Simulation summary

Formula	Space group	Functional	E_form [eV/atom]
YCuSb2	P4/nmm	r2SCAN meta-GGA	-0.70